Simulation summary

Q: What does HSE give for the (010) surface of Ga5P3As2 (Cm) (5.9 Å film) (remark: doubtful: two programs disagree under PBEsol)?
A: The calculated smallest direct gap is 1.467 eV.
Measurements on GaP0.6As0.4 (alloy, F-43m) find a smallest direct gap of 2.16 eV (polycrystal, 1e+17 carriers per cm³, 300 K, electroreflectance).